We ran vdW-DF-cx on HfTi$_3$Cu$_2$ in P4mm, no. 99 (remark: doubtful: it includes the strain energy of another functional's geometry) and found that its ΔH$_f$ is -0.11 eV/atom.